DFT results

HSE predicts that the (010) facet of strontium calcium oxide (SrCa₅O₆) (No. 12) (5.1 Å film) has a calculated VBM–CBM gap of 2.38 eV.
HSE gives the (010) facet of PtSeTe (No. 12) (8.0 Å film) an electronic density of states near the Fermi level (within about 0.2 eV) of 0.470 states/eV per atom.
r2SCAN+D3(BJ)-ATM predicts that the (101) surface of Sc2BiO2 (I4/mmm) (10.5 Å film) has a surface energy per unit area of 1.12 J m⁻².
r²SCAN predicts that Al₂PSb (No. 26) has a formation energy per atom of -0.44 eV/atom.
HSE gives the (10-10) surface of Mg2IrAl3 (P63/mmc) (4.5 Å film) an electron work function of 3.84 eV.
r²SCAN predicts that a neutral antimony-on-rhodium antisite defect (Sb_{Rh}) (site 2 of 3) in strontium rhodium tin antimonide (Sr₂Rh₄Sn₃Sb) (No. 115) (30-atom cell) has an average outward movement of the atoms coordinating the defect site of 0.199 Å and a max. displacement of host atoms of 0.521 Å.
r²SCAN gives intermetallic PdPt₂Al (No. 123) an electronic density of states near the Fermi level (within about 0.4 eV) of 0.662 states/eV per atom, an arithmetic mean of the Voigt and Reuss shear moduli of 80.97 GPa, a Hill Young's modulus EH of 216.9 GPa, a mixing energy relative to Pt₃Al and Pd₃Al in the Pm-3m structure of -4.188 meV atom⁻¹, an isotropic Poisson ratio (VRH) of 0.340 and a polycrystalline longitudinal sound velocity of 4.742 km s⁻¹.
GGA-PBEsol predicts that the (100) surface of CoTi2Ge2 (P4/mbm) (12.1 Å film) has an electron work function of 4.00 eV.
HSE gives Ga substituting for Al in LaIrAl (P-62m) (16.7% Ga) an electronic density of states near the Fermi level (within about 0.4 eV) of 0.538 states/eV per atom.
HSE gives the (101) surface of Ti5CuAl4 (P4/mmm) (8.3 Å film) (remark: doubtful: it includes the strain energy of another functional's geometry) a surface energy per unit area of 2.25 J m⁻².
GGA-PBEsol gives the (010) facet of intermetallic V₂Pt₃Pd (No. 65) (11.4 Å film) a surface energy per unit area of 2.92 J m⁻².
r²SCAN predicts that a sodium-for-indium substitution (Na_{In}) in 3R-CuInO₂ (1 in 7) has an a-axis lattice constant of 3.301 Å, a c of 17.47 Å, an average distance from the impurity site to the 6 nearest atoms of 2.348 Å and an atomic volume change ΔΩ/Ω0 of -0.141 %.